First-principles data

a-HfAl2O5, reaction Al-O + H2O → Al-OH + H-O of one molecule with one Al-O bond, at one 1.71 Å bond picked for a low transition state, with the attacked Al bonded to 4 O, and the leaving O to 2 Al and 1 Hf at angles of 123° and 128° to the bond, in the product by r2SCAN+rVV10 (remark: a learned potential made the glass; other bonds change too; the attacked bond doesn't fully break) → distance of the departing oxygen atom from the attacked aluminum atom 1.83 Å, r(Al_attacked–O_molecule) 2.01 Å, distance of the transferred hydrogen atom from the molecule's oxygen atom 1.90 Å, interatomic distance between the departing O and the migrating H 0.98 Å